Crystal & Space group & System & Theory & Result \\
\hline
InPtZn & Imma & +1.2% uniaxial strain along [001] & PBEsol & longest distance from Pt to its first shell of neighbours 3.050 Å; mean transverse strain -0.593 % \\
TiPt2NiSi4 & Pm & -2% uniaxial strain along [010] & PBE & longest distance from Pt to its first shell of neighbours 2.956 Å; mean transverse strain 0.730 % \\
PtPd3Ni2Si3 & Amm2 & -2% uniaxial strain along [001] & PBEsol & longest distance from Pt to its first shell of neighbours 2.418 Å; mean transverse strain 0.828 % \\
Fe9PtSn2 & Cmmm & - & PBEsol & longest distance from Pt to its first shell of neighbours 2.629 Å \\
ZrTi6PtSi8 & Pm & at 2.5 GPa & r2SCAN & longest distance from Pt to its first shell of neighbours 2.852 Å; change in volume -1.688 % \\
FePtNi2 & Pmmm & +1.2% biaxial strain in the (001) plane & LDA & longest distance from Pt to its first shell of neighbours 2.613 Å; strain normal to the (001) plane -1.095 % \\
PtAgCuAl & Pmmm & +1.6% uniaxial strain along [010] & r2SCAN & longest distance from Pt to its first shell of neighbours 2.872 Å; mean transverse strain -0.691 % \\
TiSn2PtS8 & P2/m & -1.5% uniaxial strain along [100] & PBE+D3(BJ) & longest distance from Pt to its first shell of neighbours 2.399 Å; mean transverse strain 0.528 % \\
PtPdF8 & C2 & +1% uniaxial strain along [100] & PBE & longest distance from Pt to its first shell of neighbours 2.041 Å; mean transverse strain -0.494 % \\
CoPtSi2 & P21 & -3% biaxial strain in the (001) plane & PBE & longest distance from Pt to its first shell of neighbours 3.194 Å; strain normal to the (001) plane 6.493 % \\
PdPtGeSi & Pm & at 10 GPa & PBE & longest distance from Pt to its first shell of neighbours 3.024 Å; change in volume -5.809 % \\
MgHfFe2Pt2 & Imm2 & - & PBE & longest distance from Pt to its first shell of neighbours 3.109 Å \\